Calculated properties

With r2SCAN+D3(BJ)-ATM, we obtain for Rb2Cu2SSe (Amm2, #38) (remark: without LO-TO splitting) an ω_max(Γ) of 409 cm⁻¹.
Calculations on Ba2GeI6 (R-3m, #166) with r2SCAN+rVV10 yield a computed energy band gap of 1.71 eV.
With HSE06, we obtain for Nb3Mo (P4/mmm, #123) a computed energy band gap of 0.00 eV.
With r2SCAN, we obtain for CuMoO4-III (-1.5% biaxial strain in the (010) plane) (remark: not the ground state; without LO-TO splitting) an ω_max(Γ) of 880 cm⁻¹.
With rMGGAC, we obtain for TaPtGa (F-43m, #216) (-1% uniaxial strain along [110]) a computed lowest direct band-gap energy E_dir of 1.206 eV.
Calculations on SrAuZn2Sn (Imm2, #44) with r2SCAN yield a lattice constant a of 4.370 Å, a unit-cell edge length b of 4.437 Å, a c-axis lattice parameter of 11.53 Å, a calculated density of 7.935 g/cm^3 and a ⟨dNN⟩ of 2.770 Å.
Calculations on NbMn4Cd (F-43m, #216) with rSCAN yield a magnetic moment of 2.16 μB per atom.
Calculations on CuAg3O2 (C2/m, #12) with r2SCAN yield a highest Γ-point phonon frequency of the simulation cell of 605.9 cm⁻¹.
Calculations on cristobalite-type PNO (I2_12_12_1, #24) with r2SCAN0 yield a computed lowest direct band-gap energy E_dir of 8.402 eV.
With r2SCAN+D4, we obtain for Cd3Hg2S4Te (Imm2, #44) (at 1 GPa) a volume of 26.6 A^3/atom.
With PET-OMAD-S (machine-learned potential), we obtain for KSr4 (R-3m, #166) a formation energy from the elements of 0.07 eV atom⁻¹.
With TASK, we obtain for PbSnSSe (R3m, #160) (-1% biaxial strain in the (0001) plane) a computed lowest direct band-gap energy E_dir of 0.588 eV.